We ran r2SCAN ΔSCF on r2SCAN+rVV10 geometries on an O atom (bonded to Ru) of intact adsorbed RuO4 on bare In0.5Ga0.5As(110) (coverage 0.69 per nm²) (remark: not checked against measurements; the alloy is an ordered stand-in; a bond of the surface opens) and found that its initial-state term of ΔE_B(O 1s) relative to O attached to Ru in RuO4 gas is -0.48 eV.

When an O atom (bonded to H and O, and to Zr of the surface; donating an H bond to O) of intact adsorbed H2O2 on pristine (-111) facet of m-ZrO2 (θ = 0.75 nm⁻²) is calculated with r2SCAN ΔSCF on r2SCAN+rVV10 geometries (remark: its lab check passed, but had no case like this; at best metastable, as a reacted form is lower), the ΔBE_initial(O 1s) vs. substrate peak is 2.13 eV.

When an O atom (bonded to C; one of 3 alike) of intact adsorbed dicobalt hexacarbonyl tert-butylacetylene on hydroxylated monoclinic HfO2 (-111) facet with 2.3 terminal OH and 2.3 μ-OH groups per nm² (θ = 0.76 nm⁻²) is calculated with r2SCAN ΔSCF on r2SCAN+rVV10 geometries (remark: not checked against measurements), the initial-state part of the O 1s shift (relative to O bonded to C in gaseous CCTBA) is 0.64 eV.

We ran r2SCAN ΔSCF on r2SCAN+rVV10 geometries on an O atom (bonded to C) of intact adsorbed CO on bare TiO2 anatase (101) surface (θ = 0.86 nm⁻²) (remark: not checked against measurements) and found that its initial-state term of ΔE_B(O 1s) relative to O attached to C in CO gas is 1.05 eV.

We ran r2SCAN ΔSCF on r2SCAN+rVV10 geometries on an O atom (bonded to C; one of 2 alike) of intact adsorbed dicobalt hexacarbonyl tert-butylacetylene on clean (100) facet of the cubic polymorph of TaN (distorted structure) (θ = 0.65 nm⁻²) (remark: not checked against measurements; the thin slab distorts; the surface is metastable, as it has a lower form; a lower magnetic state wasn't used; partly dissociated, with a bond stretched by over 18%; the slab is probably too thin, so it may be 0.4 eV off) and found that its initial-state part of the O 1s shift (relative to O bonded to C in gaseous CCTBA, after adding the adsorbate-free surface's work function) is -1.55 eV.

When an O atom (bonded to Mo; accepting an H bond from S; one of 2 alike) of intact adsorbed MoO2Cl2 on zinc-blende ZnS(110) with as many H2S as top-layer Zn, one in three dissociated to SH and H (θ = 0.82 nm⁻²) is calculated with r2SCAN ΔSCF on r2SCAN+rVV10 geometries (remark: not checked against measurements; the surface is metastable, as it has a lower form), the initial-state term of ΔE_B(O 1s) relative to O attached to Mo in MoO2Cl2 gas is -0.88 eV.

When a surface O atom (bonded to 2 La, and to Hf of the adsorbate; accepting an H bond from O; 0.1 Å above the adsorbate-free surface's top heavy atom) beside the adsorbed product of the step O-H* + O-Hf(C5H5)(NMe2)2* → (O)2Hf(C5H5)(NMe2)* + HNMe2 (earlier: HfCp(NMe2)3 binds at O-H and loses NMe2 as HNMe2) on hydroxylated (0001) slab of hexagonal La2O3 (OH coverage: 10.0 nm⁻²) (θ = 0.83 nm⁻²) is calculated with r2SCAN ΔSCF on r2SCAN+rVV10 geometries (remark: its lab check passed, but had no case like this; one of several forms of this termination; the surface is metastable, as it has a lower form; the substrate's O line converged slowly; the product may have lower forms), the ΔBE_initial(O 1s) vs. substrate peak is 0.71 eV.

We ran r2SCAN ΔSCF on r2SCAN+rVV10 geometries on an O atom (in C8H23OSb2Si2; bonded to C and Sb; accepting an H bond from O) of the adsorbed product of the step O-Sb(OEt)2* + Sb(SiMe3)3 → O-Sb(OEt)(Sb(SiMe3)2)* + SiMe3(OEt) (earlier: Sb(OEt)3 binds at O-H and loses OEt as EtOH) on α-cristobalite SiO2(101) with 4.9 single silanols per nm² (coverage 0.61 per nm²) (remark: not checked against measurements; the product may have lower forms) and found that its initial-state part of the O 1s shift (relative to O bonded to C and Sb in gaseous Sb(OEt)3) is 1.12 eV.

When an O atom (in C4H10AlO4; bonded to 2 O) of the adsorbed product of the step O-AlMe(OiPr)* + O3 → O-Al(OiPr)(OOOMe)* (earlier: AlMe2(OiPr) monomer binds at O-H and loses Me as CH4) on hydroxylated α-Al2O3(0001) slab carrying 15.3 bridging OH groups per square nanometer of surface (θ = 0.73 nm⁻²) is calculated with r2SCAN ΔSCF on r2SCAN+rVV10 geometries (remark: its lab check passed, but had no case like this; the product may have lower forms), the ΔBE_initial(O 1s) vs. substrate peak is 4.29 eV.

We ran PBEsol ΔSCF on HSE06 geometries on an O atom (bonded to 2 Si at 1.59 to 1.70 Å with an angle of 163°; 2.4 Å from the defect's centre; 0.4 Å into the Si0.75Ge0.25 from the interface) at a Ge vacancy (charge -1; spin moment 1 μB; 2.1 Å into the Si0.75Ge0.25 from the interface) in a stack of SiO2-capped Si0.75Ge0.25(001) pseudomorphically strained to silicon (remark: atoms' shifts narrowly missed their lab check; one small model of the interface; the alloy is an ordered stand-in) and found that its initial-state part of the defect-induced O 1s BE shift (same atom, with vs. without the defect) is -0.85 eV and its ΔE_B^final(O 1s), screening term only, vs. the same atom without the defect is -0.22 eV.